Calculated properties

HfTiTaNb (P4mm) by r2SCAN → theoretical band gap with spin-orbit coupling 0.00 eV
IrLa2Ni4Sn3 (P-4m2) by r2SCAN → formation energy -0.45 eV/atom
YCu6Ge2 (P4/mmm) by r2SCAN → bulk modulus 123 GPa
Mg2Pt8Sb (P4/mmm) by r2SCAN → theoretical band gap with spin-orbit coupling 0.00 eV
LaNiPtSn2 (P4/nmm) by r2SCAN → colour CIELAB (L*) 75, colour CIELAB (a*) 4, colour CIELAB (b*) 11, colour CIELAB (C*) 11
AlGa4Sb5 (R3m) by r2SCAN+rVV10 → energy above hull 1 meV/atom, cohesive energy 3.20 eV/atom, density 5.31 g/cm³, formation energy with spin-orbit coupling -0.211 eV/atom
Cs4NaO12U3 (Im-3m) by r2SCAN → absorption of a small sphere in water (400 to 700 nm) 3.0 μm²/μm³, absorption of a small sphere in water (700 to 1350 nm) 1.3 μm²/μm³
YAu2Ga2 (I4/mmm) by r2SCAN → shear modulus 21.5 GPa, Young's modulus 60.6 GPa, Poisson ratio 0.41, density 10.5 g/cm³, hydrostatic bulk modulus 106 GPa, universal anisotropy index 4.2
CuSiTa (Pnma) by r2SCAN → mean Bader basin volume (Ta) 14.4 Å³, mean Bader basin volume (Cu) 12.2 Å³, mean Bader basin volume (Si) 14.7 Å³
Ni6Pt5 (P1) by r2SCAN → mean Bader basin volume (Ni) 10.3 Å³, mean Bader basin volume (Pt) 16.3 Å³
AgTe3Y4 (Cmmm) by r2SCAN+rVV10 → unscreened plasma energy of free electrons 2.91 eV, least unscreened plasma energy over polarisations 2.59 eV, lowest plasmon 14.60 eV, sunlight absorbed by an opaque piece 55 %, daylight through a 10 nm film 53 %, width of hyperbolic range 0.00 eV
CoPV (Pnma) by r2SCAN → resistivity times mean free path along worst axis 822 ×10⁻¹⁶ Ω m²